According to r2SCAN+U, a (01-12)-oriented surface of kutnahorite (CaMn(CO3)2) (terminated by half a layer of O over half a layer of C2O2, half a layer of O and CaMn) has a scalar surface stress ½ Tr f (positive if tensile) of 0.5 N/m. At the r2SCAN level, the (001) surface of Zn3Mo2O9 [P21/m] (ending in O over O and Mo) shows a scalar surface stress ½ Tr f (positive if tensile) of 1.2 N/m. At the r2SCAN level, NdRu2Ge2 (101) [I4/mmm] (terminated by Ge over Ru) shows a scalar surface stress ½ Tr f (positive if tensile) of 1.6 N/m. At the r2SCAN+rVV10 level, CdZn4Te4Se (100) [Imm2] (terminated by CdZn4Te4Se over CdZn4Te4Se) shows a scalar surface stress ½ Tr f (positive if tensile) of 0.3 N/m. According to r2SCAN, Pu2C3-type lanthanum sesquicarbide (100) (terminated by half a layer of C over La2C) has a scalar surface stress ½ Tr f (positive if tensile) of -0.1 N/m. According to r2SCAN+rVV10, the (001) surface of MgHg2CdTe4 [I-42m] (ending in half a plane of Hg over 2 Te) has a scalar surface stress ½ Tr f (positive if tensile) of 0.2 N/m. According to r2SCAN, the (20-1) surface of Sc2FeSi2 [C2/m] (ending in Sc over ScSi) has a scalar surface stress ½ Tr f (positive if tensile) of 0.5 N/m. At the r2SCAN level, ScCo2CP (112) [Cmcm] (terminated by Co over P) shows a scalar surface stress ½ Tr f (positive if tensile) of 2.1 N/m. According to r2SCAN, Ce2N2Se (01-11) [P-3m1] (terminated by N over Ce) has a scalar surface stress ½ Tr f (positive if tensile) of 1.2 N/m. According to r2SCAN, BaMgSi (101) [P4/nmm] (terminated by Ba over Mg) has a scalar surface stress ½ Tr f (positive if tensile) of 1.1 N/m. At the r2SCAN level, La4Cu6MnS10 (01-1) [P-1] (terminated by Cu over S) shows a scalar surface stress ½ Tr f (positive if tensile) of 0.5 N/m. According to r2SCAN, Ba5In2Al2IrO13Cl (0001) [P63/mmc] (terminated by half a layer of BaOCl over Al) has a scalar surface stress ½ Tr f (positive if tensile) of 0.6 N/m. According to r2SCAN, nickel germanide (0001) [P63/mmc] (terminated by half a layer of Ni over Ge) has a scalar surface stress ½ Tr f (positive if tensile) of 5.9 N/m. According to r2SCAN, the (20-1) surface of Fe2InO4 [P2/c] (ending in O over Fe, O, O, In, O, Fe and O) has a scalar surface stress ½ Tr f (positive if tensile) of 1.7 N/m. At the r2SCAN level, α-BaAl2Ge2 (100) (terminated by half a layer of Ba over Ge) shows a scalar surface stress ½ Tr f (positive if tensile) of 0.3 N/m. According to r2SCAN, hexagonal Sc3In (10-10) [P63/mmc] (terminated by ScIn over 2 Sc) has a scalar surface stress ½ Tr f (positive if tensile) of 1.1 N/m.